DFT (r2SCAN) gives a Fe-for-Al substitution (next to 6 Al and 6 Nb) in Al$_{5}$Nb$_{3}$ [P4/mmm] (1 in 20) (remark: doubtful) a total magnetic moment per cell of 2.238 μB.

N12 predicts that Ni substituting for Ga (site 1 of 2) in Mg3Ga2Si3N8 [P-4] (1 in 4) has a total magnetic moment per cell of 2.999 μB and a maximum site-projected spin moment of 1.520 μB.

HISS predicts that a neutral La vacancy in CaLa2CoO6 [R-3] (30-atom cell) has a total magnetic moment per cell of 6 μB and a maximum site-projected spin moment of 2.158 μB.

WC predicts that the (100) surface plane of CsPO$_{2}$H$_{2}$ [Pnma] (12.7 Å film) has an electron affinity χ of 0.84 eV.